Computed values

When gaseous SiHMeCl2⁻ (doublet, anion of: dichloro(methyl)silane) is calculated with ωB97X-D3(BJ) (remark: the ion is at best metastable), the integrated Hirshfeld spin density on the methyl group is 0.05 and the Hirshfeld atomic spin population of each Cl is 0.15.
We ran PBE0-D3(BJ)//ωB97X-D3(BJ) on the gas-phase dissociation Y(tBu)Cl2 → YCl2 + tBu (remark: not checked against measurements) and found that its bond dissociation energy (BDE) at 0 K is 2.39 eV.
We ran r2SCAN-D4/SMD//B3LYP-D4 on the aqueous cleavage of the Si-C bond of Si(OH)3-CH2NH2 (a cluster model of a low-k film, as made or after a plasma) by OH⁻ (3 further explicit waters, etchant at 1 mol/L, associative path) (remark: this method missed its lab check; the change with temperature is unreliable) and found that its log10 of the reaction rate per bond in 1/s from the Eyring equation at 80 °C with 1 M etchant is -2.5.
We ran RPBE//rev-vdW-DF2 on the reaction CCN* → CN* + C* on Si-terminated Mo3Si(110) and found that its activation energy from the adsorbed reactant is 1.51 eV.
We ran HSE06 on a H$_{\mathrm{i}}$-O$_{\mathrm{i}}$ pair in HfO$_2$ (space group Pca2$_1$) (most favourable atomic arrangement for each defect charge) (remark: not checked against measurements) and found that its relaxation volume of the defect with charge +1, electron chemical potential at the VBM is 8.7 Å³, its trace of the relaxation volume tensor for q = +1, E$_F$ at the CBM is 10.1 Å³, its formation energy shift per percent of tensile biaxial (001) strain, q = +1, at E$_F$ = E$_V$ is -86 meV/% and its slope of defect formation energy vs. tensile strain, uniaxial stress along [100], charge +1, Fermi level at the valence band edge is -54 meV/%.
We ran PBEsol on Cl substituting for Ni at the NiAl(110)/Si-terminated 3C-SiC(111) coincidence interface (solute coverage 1 atom per 1.16 nm², 10:14 coincidence cell, 10.9° rotation, SiC strained 1.4% and -0.6%) (remark: the same calculation in r2SCAN missed its lab check; an idealized interface, with no sites tried inside the SiC) and found that its Rice-Wang change in work of separation per solute atom, solute on the NiAl fracture surface (negative if embrittling) is -2.12 eV.
We ran LAK on r2SCAN geometries on an O atom (neighbours Ga at 1.95 Å (which has 5 O), Zn at 2.06 Å (4 O), In at 2.12 Å (5 O), In at 2.29 Å (5 O); 1.58 Å from the defect) at an O vacancy (charge +2; the missing O was bonded to 1 In, 1 Ga and 2 Zn; nearest metals Ga at 2.0 Å, Zn at 2.1 Å, Zn at 2.2 Å, In at 2.4 Å and Ga at 3.5 Å) in amorphous InGaZnO4 (remark: such values missed their lab check; a learned potential made the glass) and found that its ¹⁷O quadrupolar coupling constant C_Q is -2.84 MHz and its quadrupole asymmetry parameter η is 0.56.
When a B$_{\mathrm{Ge}}$-H$_{\mathrm{i}}$ pair in zinc-blende SiGe (an ordered alloy, charge -1, spin 1/2, about C3v symmetry, nucleus: Si with 1 H at 1.75 Å and 3 Ge at 2.37 Å, with the most spin) is calculated with r2SCAN on HSE06 geometries (remark: this charge is never the stable one; probably depends on the cell's size; the isotropic part lacks core polarization), the ²⁹Si isotropic hyperfine coupling constant is -173 MHz and the anisotropic HF interaction constant b for ²⁹Si (defined by A∥ = a + 2b) is -30.0 MHz.
When interstitial N diffusion in TiSi (space group Pnma) (highest-lying saddle-point configuration for nitrogen migration in the [010] direction, with 1 Si and 2 Ti beside the migrating atom) is calculated with r2SCAN, the ħω of N (softer of two modes perpendicular to the path, fixed host) is 56 meV and the vibrational quantum of N for the higher of two modes orthogonal to the reaction coordinate (rigid host) is 108 meV.
When the aqueous cleavage of the Ge-Ge bond of GeHF2-GeH3 (a cluster model of germanium) by HF2⁻ (3 further explicit waters, etchant at 1 mol/L, an alternative to the lowest path found, associative path) is calculated with ωB97M-V/C-PCM//B3LYP-D4 (remark: this method missed its lab check; rough, as a constrained structure stands in for a saddle; ωB97M-V's barriers for Ge and SiGe are far above those from measured etch rates), the ΔG‡(25 °C, largest rise from reactants or any earlier minimum) is 139.0 kJ/mol.
When tBuCOOH adsorbed on dried amorphous SiO2, with strained, exposed Si and 1.4 free OH per nm² (molecularly adsorbed at 0.69 per nm²) is calculated with rev-vdW-DF2//r2SCAN+rVV10 (remark: the same calculation in r2SCAN+rVV10 missed its lab check; one small patch, and a learned potential made the glass; the surface is metastable, as it has a lower form; at best metastable, as a reacted form is lower in r2SCAN+rVV10), the adsorption energy, defined as E(adsorbate/surface) − E(surface) − E(free adsorbate) is -1.60 eV.
When an In atom (bonded to 5 O; 2.98 Å from the defect) at an O vacancy (charge +2; the missing O was bonded to 2 In and 2 Ga; nearest metals In at 2.2 Å, Ga at 2.2 Å, Ga at 2.3 Å, In at 2.4 Å and In at 3.0 Å) in amorphous InGaZnO_x (In/Ga/Zn molar ratio 3/2/1) is calculated with r2SCAN (remark: not checked against measurements; a learned potential made the glass; includes a lasting rearrangement of the glass; without the cell's charged background, about 0.2 eV higher per unit of positive charge; with the core hole its sign may differ), the initial-state In 1s binding energy relative to the average for indium in the defect-free film is 0.02 eV and the In 1s binding energy shift in the initial-state approximation, relative to the same atom without the defect is -0.28 eV.
We ran PBEsol ΔSCF on r2SCAN+rVV10 geometries on a Br atom (bonded to Si; Br-Si 2.21 Å; one of 2 alike) of intact adsorbed SiBr4 on OH-terminated amorphous Al$_2$O$_3$ (7.2 OH nm⁻²) (surface coverage 0.90 nm⁻²) (remark: its lab check passed, but had no case like this; one small patch, and a learned potential made the glass; the surface is metastable, as it has a lower form; at best metastable, as a reacted form is lower) and found that its Br 3d5/2 core-electron binding energy (CEBE) from the adsorbate-free substrate's vacuum level on a scale anchored to one measured line is 74.58 eV.
We ran HSE06 on r2SCAN+rVV10 geometries on vacancy-compensated Sc-doped Pca2₁ Hf$_{0.5}$Zr$_{0.5}$O$_2$, Sc on 6.25% of cation sites and vacancies on 1.56% of O sites ((001) film biaxially strained by +1%, one Hf$_{15}$Zr$_{15}$Sc$_2$O$_{63}$ SQS, P reversal in 32 f.u., lowest path found, path unconstrained) and found that its calculated electronic band gap (at the transition state) is 5.10 eV.
When N on O's site in amorphous Ga2O3 (at an O site originally bonded to Ga at 1.86 Å, Ga at 1.86 Å, Ga at 1.91 Å) is calculated with HSE06 (relaxed in HSE06) (remark: a learned potential made the glass; not checked against measurements, and a related check on crystals missed; one site in one model), the energy of the oxygen vacancy filling reaction with half a molecule of N$_2$ (defect charge 0 unfilled and -1 filled, Fermi level at the conduction band minimum, negative if favoured) is -1.14 eV and the energy of the oxygen vacancy filling reaction with half a molecule of N$_2$ (defect charge +2 unfilled and -1 filled, Fermi level at the conduction band minimum, negative if favoured) is -4.03 eV.
We ran PBE0-D3(BJ)//ωB97X-D3(BJ) on the unimolecular gas-phase decomposition of Mo(CO)4(PH3) to Mo(CO)3(PH3) + CO (remark: not checked against measurements) and found that its bond dissociation energy (BDE) at 0 K is 1.74 eV.
When an O atom (bonded to 3 In and 1 Zn; 3.56 Å from the defect) (the higher in coupling of 2 such) at an O vacancy (charge +2; the missing O was bonded to 3 In; nearest metals In at 2.4 Å, In at 2.6 Å, In at 2.9 Å, In at 2.9 Å and Zn at 3.2 Å) in amorphous In-Ga-Zn oxide (In:Ga:Zn = 10:1:1) is calculated with LAK on r2SCAN geometries (remark: such values missed their lab check; a learned potential made the glass), the ¹⁷O quadrupolar coupling constant C_Q is 3.57 MHz.
We ran RPBE at r2SCAN's lattice on Ge on Si's site next to interstitial O in diamond cubic Si (space group Fd-3m) (charge 0, C1 but nearly Cs symmetry, local vibrational mode: the 2nd highest of 2, mostly of atoms other than the defect's O) and found that its harmonic frequency calculated in the 64-atom host supercell with one k-point is 606 cm^-1.
We ran HSE06 + Boltzmann transport with a constant mean free path on YZn$_5$ (space group P6/mmm) (at the r2SCAN equilibrium geometry) (remark: not checked against measurements) and found that its orbital contribution to the transverse MR ratio (3-axis avg., B·λ = 100 T·nm) is 2.3 %, its orbital contribution to the transverse MR ratio (3-axis avg., B·λ = 1000 T·nm) is 48 %, its longitudinal orbital MR ratio [ρ(B) − ρ(0)]/ρ(0) at Bℓ = 100 T nm, three-axis mean is 1.1 % and its longitudinal orbital MR ratio [ρ(B) − ρ(0)]/ρ(0) at Bℓ = 1000 T nm, three-axis mean is 19 %.
When a neutral Sr atom interacting with a neutral I atom in vacuum (lowest-lying state found, unrestricted orbitals) is calculated with scalar-relativistic r2SCAN, the number of spin-up minus spin-down electrons with the atoms 2.6 Å apart is 1.
When a C atom (bonded to H, 2 C and Mg; one of 5 alike) of intact adsorbed MgCp2 on clean (111) surface of rhodium (surface coverage 1.01 nm⁻²) is calculated with r2SCAN on r2SCAN+rVV10 geometries (remark: partly dissociated, with a bond stretched by over 18%; at best metastable, as a reacted form is lower), the atoms-in-molecules (AIM) charge on C in the ground state is -0.05 e and the spread of initial-state C 1s binding-energy shifts over like sites (maximum minus minimum) is 0.27 eV.
When the reaction Si-H* + Si2Cl6 → Si-Si(SiCl3)Cl2* + HCl (ligand exchange on a hydrogen-ended surface; SiCl3 = trichlorosilyl) on 4H-SiC(0001), with one H on each top Si atom (simulation cell of area 0.98 nm²) is calculated with r2SCAN+rVV10 (remark: not checked against measurements; on the hexagonally stacked one of this polytype's two terraces), the activation energy E$_a$ measured from the adsorbed state is 3.56 eV, the transition state energy E$_{TS}$ referenced to the non-interacting reactants is 3.18 eV, the E(TS) − E(adsorbed products) is 2.18 eV and the overall activation energy (maximum energy increase from any state to any later state, including desorption) is 3.56 eV.
When the point defect Cr$_{\mathrm{Ga}}$ in CuAu-I GaAlAs$_2$ (alloy with ordered site occupancies) is calculated with HSE06 (remark: a charge may not be stable; this method missed its lab check), the minimum stable charge q$_{min}$ is -2 e.
When the complexation of aqueous B(OH)$_3$ by C$_4$H$_6$O$_6$ to form B(C$_4$H$_4$O$_6$)(OH) plus 2 H$_2$O (ligand, in any protonation state: L-tartrate) is calculated with ωB97M-V/SMD//B3LYP-D4 with 12 explicit outer waters (remark: not checked against measurements, and ωB97M-V/SMD's mean absolute error on binding constants is 1.8 log units), the log10(K$_{eq}$) at T = 25 °C is -1.8 and the ΔG° of reaction at 25 °C is 10.1 kJ/mol.
When a C atom (in C10H10Co2O4; bonded to H, C and Co, and to Ir of the surface) of reacted dicobalt hexacarbonyl tert-butylacetylene (split into C10H10Co2O4 (on Ir), CO (on Ir and O) and CO2 (with O from the slab, with no bond to the surface)) on 0.25 ML O(fcc)/Ir(111)-(2×2) (surface coverage 0.98 nm⁻²) is calculated with PBEsol ΔSCF on r2SCAN+rVV10 geometries (remark: its lab check passed, but had no case like this; other products may be lower), the C 1s XPS peak position on a Fermi-referenced binding-energy scale calibrated with one measured line is 283.29 eV.
When a C atom (bonded to 3 C and N) of intact adsorbed tBuNH2 on bare CoSi2(111), ending in a Si-Co-Si trilayer (coverage 0.91 per nm²) is calculated with PBEsol ΔSCF on r2SCAN+rVV10 geometries (remark: its lab check passed, but had no case like this), the C 1s XPS peak position on a Fermi-referenced binding-energy scale calibrated with one measured line is 286.66 eV.
We ran HSE06 ΔSCF on an O atom (bonded to 2 In at 1.97 to 2.01 Å and 1 Zn at 1.98 Å; 3.7 Å from the defect's centre; 1.0 Å into the amorphous InGaZnO4 from the interface) at an O vacancy with added H (charge +2; spin moment 1 μB; 1.4 Å into the amorphous InGaZnO4 from the interface) in a stack of amorphous SiO2 on amorphous InGaZnO4 (remark: atoms' shifts narrowly missed their lab check; one small model of the interface; the mean of any spin-split line; includes a wider rearrangement of the stack; atoms move off their sites; the passivant doesn't stay bonded at the defect) and found that its change in the same atom's O 1s binding energy on introducing the defect is 0.35 eV.
We ran r2SCAN-D4/SMD//B3LYP-D4 with no outer waters and a literature proton hydration energy on the aqueous half-reaction [MnF3(H2O)3] + e⁻ ⇌ [MnF3(H2O)3]⁻ (remark: the same calculation in ωB97M-V/SMD missed its lab check; the method's mean absolute error on like measurements is 0.26 V) and found that its standard electrode potential vs SHE is -0.41 V.
When the gas-phase reaction InH2(nPr) → InH2 + nPr is calculated with a collision-limit estimate on CCSD(T)//PBE0-D3(BJ) (remark: not checked against measurements), the upper-limit estimate of log10(k$_∞$ / s⁻¹) at T = 200 °C is -9.6, the upper-limit estimate of log10(k$_∞$ / s⁻¹) at T = 300 °C is -4.7 and the upper-limit estimate of log10(k$_∞$ / s⁻¹) at T = 400 °C is -1.3.
When La–Ce co-doped polar o-phase HfO$_2$ (Pca2_1) with La on 12.5% and Ce on 6.25% of cation sites, compensated by vacancies on 3.12% of O sites (σ = 0, Hf$_{26}$La$_4$Ce$_2$O$_{62}$ SQS (one configuration), monodomain, direction 1 = longest axis, direction 3 = +P defined from the fluorite structure) is calculated with HSE06 (remark: not checked against measurements; the polar phase is strongly distorted), the elastic constant C$_{44}$ is 75 GPa, the elastic constant C$_{55}$ is 62 GPa and the elastic constant C$_{66}$ is 85 GPa.
When the point defect B$_{\mathrm{Si}}$ in WSi$_2$ (space group I4/mmm) is calculated with LAK + defect scattering theory (remark: not checked against measurements; only the initial slope, as a whole at.% may add far less; may not be converged with the cell's size), the Tr(Δρ$_0$)/(3c) (c → 0) is 9.45 μΩ cm per at.%.
We ran r2SCAN on Pca2₁ Hf$_{0.25}$Zr$_{0.75}$O$_2$ with an uncompensated oxygen-vacancy concentration of 6.25% of the O sublattice (zero pressure, one Zr$_{24}$Hf$_8$O$_{60}$ SQS) (remark: not checked against measurements) and found that its K$_{VRH}$ is 195 GPa and its Hill shear modulus, G$_H$ is 102 GPa.